When the CaLaPd4Ga2(11-20) surface [P-6m2, #187] (4.4 Å film) is calculated with PBEsol, the workfunction is 3.5 eV. We ran BLYP on the Ca3Al2Ge4(110) surface [C2/m, #12] (11.5 Å film) and found that its workfunction is 2.8 eV. We ran LDA on the Au5Cu4Ga2(100) surface [C2/m, #12] (12.8 Å film) and found that its workfunction is 4.8 eV. We ran HISS on the Ba9Ga4(101) surface [I4/m, #87] (10.4 Å film) and found that its workfunction is 2.2 eV. We ran HSE12 on the Sn2HgBi2(001) surface [P-1, #2] (5.7 Å film) and found that its workfunction is 4.3 eV. When a neutral missing Te atom (next to 3 Zr) in a sheet of Zr2VTe6 (27-atom cell) is calculated with PBEsol (remark: doubtful), the workfunction is 4.7 eV. We ran HSE06 on the (11-20) surface of Ti3VC2P2 [P3m1] (6.2 Å film) and found that its workfunction is 4.2 eV. When the Au3Ag2Sn3(11-20) surface [P63/mcm, #193] (8.2 Å film) is calculated with WC (remark: doubtful: the cells may differ in a second way, such as a distortion that only some of them made, so their differences needn't come from the stated change), the workfunction is 4.4 eV.